Calculations on Ba2OCl2 (Cmmm) (on the lattice of Ba2OBr2) with DFT-PBE yield a mean NN distance of 2.977 Å and a Cl-site bond length averaged over the 12 nearest neighbours of 3.631 Å.